DFT results

* amorphous ternary oxide containing indium and zinc in a mole ratio of 1 to 2, Zn atom (bonded to 4 O; 2.77 Å from the defect) at interstitial H (charge -1; as a hydroxyl; nearest metals Zn at 2.7 Å, In at 2.7 Å, Zn at 2.8 Å, Zn at 3.1 Å and Zn at 3.1 Å): HSE06 on r2SCAN geometries (remark: such values missed their lab check; a learned potential made the glass; it may ionize in a larger cell; metals trap two of the electrons, and in HSE06 such forms are almost never as stable as charge +1; includes a lasting rearrangement of the glass) quadrupole coupling C_Q of ⁶⁷Zn -22.7 MHz
* amorphous ternary oxide containing gallium and zinc in a mole ratio of 1 to 1, Zn atom (bonded to 4 O at 1.95 to 2.03 Å), pristine structure from quench run 7: HSE06 on r2SCAN geometries (remark: such values missed their lab check; a learned potential made the glass) quadrupole coupling C_Q of ⁶⁷Zn 9.9 MHz
* amorphous ternary oxide containing gallium and zinc in a mole ratio of 1 to 2, Zn atom (bonded to 4 O; 1.97 Å from the defect) at an O vacancy (charge +2; the missing O was bonded to 1 Ga and 2 Zn; nearest metals Zn at 2.0 Å, Ga at 2.0 Å, Zn at 2.2 Å, Ga at 3.2 Å and Zn at 3.2 Å): r²SCAN (remark: such values missed their lab check; a learned potential made the glass; includes a lasting rearrangement of the glass) quadrupole coupling C_Q of ⁶⁷Zn -19.8 MHz, field-gradient asymmetry η 0.80
* amorphous ternary oxide containing indium and zinc in a mole ratio of 1 to 1, Zn atom (bonded to 4 O; 3.92 Å from the defect) at interstitial H (charge -1; as a hydroxyl; nearest metals In at 2.5 Å, In at 2.7 Å, In at 2.8 Å, In at 2.8 Å and In at 3.1 Å): LAK on r2SCAN geometries (remark: such values missed their lab check; a learned potential made the glass; it may ionize in a larger cell; metals trap two of the electrons, and in HSE06 such forms are almost never as stable as charge +1) quadrupole coupling C_Q of ⁶⁷Zn 12.0 MHz
* amorphous In-Ga-Zn oxide (In:Ga:Zn = 1:1:4), Zn atom (bonded to 4 O; 3.64 Å from the defect) at an O vacancy with one H 3.0 Å away (charge -1; as H on metal; the missing O was bonded to 1 In and 2 Zn; the metals nearest to the vacant site are In at 1.5 Å, Zn at 1.7 Å, Zn at 2.6 Å, Ga at 3.1 Å and Zn at 3.1 Å): HSE06 on r2SCAN geometries (remark: such values missed their lab check; a learned potential made the glass; metals trap two of the electrons, and in HSE06 such forms are almost never as stable as charge +1) quadrupole coupling C_Q of ⁶⁷Zn 24.7 MHz
* amorphous Ga-Zn oxide (Ga:Zn = 1:5), Zn atom (bonded to 4 O; 3.54 Å from the defect) at an O vacancy holding two H (charge +2; as one H on metal and a hydroxyl; the missing O was bonded to 4 Zn; nearest metals Zn at 1.9 Å, Zn at 2.0 Å, Zn at 2.4 Å, Zn at 2.7 Å and Zn at 3.5 Å): LAK on r2SCAN geometries (remark: such values missed their lab check; a learned potential made the glass) quadrupole coupling C_Q of ⁶⁷Zn 7.6 MHz
* amorphous multicomponent oxide with In, Ga and Zn cations in a mole ratio of 3:2:1, Zn atom (bonded to 4 O at 1.97 to 2.04 Å), pristine structure from quench run 8: HSE06 on r2SCAN geometries (remark: such values missed their lab check; a learned potential made the glass) quadrupole coupling C_Q of ⁶⁷Zn -20.1 MHz
* amorphous multicomponent oxide with In, Ga and Zn cations in a mole ratio of 4:2:3, Zn atom (bonded to 5 O; 3.12 Å from the defect) at interstitial H (charge -1; as H on metal; nearest metals Zn at 1.6 Å, In at 2.0 Å, Zn at 2.7 Å, Zn at 2.8 Å and Zn at 3.1 Å): HSE06 on r2SCAN geometries (remark: such values missed their lab check; a learned potential made the glass; usually not the lowest form at this charge; includes a lasting rearrangement of the glass; the sign means little, as η is near 1) quadrupole coupling C_Q of ⁶⁷Zn -14.6 MHz
* amorphous multicomponent oxide with In, Ga and Zn cations in a mole ratio of 1:1:2, Zn atom (bonded to 3 O and 1 H; to 4 O without the defect; 1.73 Å from the defect) at an O vacancy holding one H (charge -1; as H on metal; the missing O was bonded to 2 In and 2 Zn; nearest metals Zn at 1.7 Å, Zn at 2.0 Å, In at 2.1 Å, In at 2.1 Å and In at 3.1 Å): LAK on r2SCAN geometries (remark: such values missed their lab check; a learned potential made the glass; it may ionize in a larger cell; metals trap two of the electrons, and in HSE06 such forms are almost never as stable as charge +1) quadrupole coupling C_Q of ⁶⁷Zn -22.5 MHz
* amorphous ternary oxide containing indium and zinc in a mole ratio of 1 to 3, Zn atom (neighbours O at 1.95, 1.99 and 2.07 Å; H at 1.62 Å; nearest metal Zn at 2.74 Å; 1.62 Å from the defect) at an O vacancy with one H 3.2 Å away (charge -1; as H on metal; the missing O was bonded to 4 Zn; the metals nearest to the vacant site are Zn at 1.5 Å, Zn at 1.6 Å, Zn at 2.0 Å, Zn at 2.7 Å and Zn at 3.2 Å): HSE06 on r2SCAN geometries (remark: such values missed their lab check; a learned potential made the glass; it may ionize in a larger cell; metals trap two of the electrons, and in HSE06 such forms are almost never as stable as charge +1; the sign means little, as η is near 1) quadrupole coupling C_Q of ⁶⁷Zn 12.3 MHz, field-gradient asymmetry η 0.91
* amorphous ternary oxide containing indium and zinc in a mole ratio of 1 to 5, Zn atom (bonded to 4 O; 2.91 Å from the defect) at interstitial H (charge -1; as H on metal; nearest metals In at 1.8 Å, Zn at 2.7 Å, In at 2.8 Å, Zn at 2.9 Å and Zn at 2.9 Å): HSE06 on r2SCAN geometries (remark: such values missed their lab check; a learned potential made the glass; usually not the lowest form at this charge; includes a lasting rearrangement of the glass) quadrupole coupling C_Q of ⁶⁷Zn 7.6 MHz
* amorphous ternary oxide containing indium and zinc in a mole ratio of 2 to 1, Zn atom (bonded to 4 O; to 5 O without the defect; 2.34 Å from the defect) at an O vacancy (charge 0; the missing O was bonded to 3 In and 1 Zn; nearest metals In at 1.7 Å, In at 2.2 Å, Zn at 2.3 Å, In at 2.7 Å and Zn at 3.4 Å): LAK on r2SCAN geometries (remark: such values missed their lab check; a learned potential made the glass; it may ionize in a larger cell) quadrupole coupling C_Q of ⁶⁷Zn 28.4 MHz
* amorphous multicomponent oxide with In, Ga and Zn cations in a mole ratio of 2:1:2, Zn atom (bonded to 4 O; 2.67 Å from the defect) at an O vacancy holding two H (charge +2; as one H on metal and a hydroxyl; the missing O was bonded to 2 In and 1 Zn; nearest metals In at 1.8 Å, Zn at 2.5 Å, Zn at 2.7 Å, In at 2.8 Å and Zn at 3.2 Å): r²SCAN (remark: such values missed their lab check; a learned potential made the glass; the structure isn't a minimum in HSE06; includes a lasting rearrangement of the glass) quadrupole coupling C_Q of ⁶⁷Zn -18.4 MHz, field-gradient asymmetry η 0.62
* amorphous ternary oxide containing gallium and zinc in a mole ratio of 5 to 1, Zn atom (bonded to 4 O and 1 H; to 4 O without the defect; 1.74 Å from the defect) at an O vacancy holding two H (charge 0; as two H on metals; the missing O was bonded to 3 Ga; nearest metals Ga at 1.8 Å, Ga at 2.1 Å, Ga at 2.2 Å, Ga at 3.1 Å and Zn at 3.4 Å): HSE06 on r2SCAN geometries (remark: such values missed their lab check; a learned potential made the glass) quadrupole coupling C_Q of ⁶⁷Zn 18.0 MHz
* amorphous ternary oxide containing gallium and zinc in a mole ratio of 2 to 1, Zn atom (bonded to 4 O at 1.92 to 2.07 Å), pristine structure from quench run 4: HSE06 on r2SCAN geometries (remark: such values missed their lab check; a learned potential made the glass) quadrupole coupling C_Q of ⁶⁷Zn 23.7 MHz
* amorphous multicomponent oxide with In, Ga and Zn cations in a mole ratio of 2:1:1, Zn atom (bonded to 4 O; to 5 O without the defect; 3.56 Å from the defect) at an O vacancy holding one H (charge -1; as H on metal; the missing O was bonded to 2 In and 1 Ga; nearest metals In at 2.0 Å, In at 2.1 Å, Ga at 2.1 Å, Zn at 2.7 Å and Zn at 3.2 Å): LAK on r2SCAN geometries (remark: such values missed their lab check; a learned potential made the glass; it may ionize in a larger cell; metals trap two of the electrons, and in HSE06 such forms are almost never as stable as charge +1) quadrupole coupling C_Q of ⁶⁷Zn 39.2 MHz